Computed values

- NaSrInF6 (P312), at 2.5 GPa: HSE calculated electronic band gap 7.89 eV
- Ti3Pb (P63/mmc): HSE calculated electronic band gap 0.00 eV
- Cu2ZnSiS2Te2 (C2): DD-r2SCANH calculated electronic band gap 1.83 eV
- B3N2P (Imm2), +1.2% (100) biaxial strain: r2SCANh calculated electronic band gap 1.33 eV